crystal; symmetry; theory; incompressibility [GPa]
rhombohedral ferric bromide; #148; r²SCAN+U+rVV10; 18